Computed values

We ran r²SCAN+rVV10 on triclinic Y2PtP2S (P1, #1) (remark: the magnetic order is undecided) and found that its magnetic moment per atom is 0.03 μB/atom.
We ran r2SCAN meta-GGA on monoclinic Mn2Ni3Si3 (P2_1/m, #11) and found that its magnetic moment per atom is 0.76 μB/atom.
We ran DFT (PBEsol) on Mn2Hf3MoN3 (Cmme) and found that its magnetic moment per atom is 0.00 μB/atom.
When monoclinic BeSiB2N4 (Pc, #7) is calculated with r2SCAN meta-GGA, the magnetic moment per atom is 0.00 μB/atom.
We ran r2SCAN meta-GGA on GeSi2N4 (P-3) and found that its magnetic moment per atom is 0.00 μB/atom.
We ran r2SCAN meta-GGA on tetragonal Ba2Mn3CuSb3Te (P4/nmm, #129) and found that its magnetic moment per atom is 0.00 μB/atom.
When cubic La2CoGa6 (Fm-3m, #225) is calculated with r2SCAN meta-GGA (remark: the magnetic order is undecided), the magnetic moment per atom is 0.00 μB/atom.
We ran r2SCAN meta-GGA on orthorhombic AgGeF3 (Cmc2_1, #36) and found that its magnetic moment per atom is 0.00 μB/atom.
When rhombohedral ZnInSbTe (R-3m, #166) is calculated with r²SCAN+rVV10, the magnetic moment per atom is 0.00 μB/atom.
When orthorhombic CsRb2NaGe2Si2 (Pnma, #62) is calculated with r2SCAN meta-GGA, the magnetic moment per atom is 0.00 μB/atom.
We ran r²SCAN+U on monoclinic NbV2O6 (C2/m, #12) (remark: the magnetic order is undecided) and found that its magnetic moment per atom is 0.33 μB/atom.
When Ti3Ag2Ge3 (P21/c) is calculated with r2SCAN meta-GGA, the magnetic moment per atom is 0.00 μB/atom.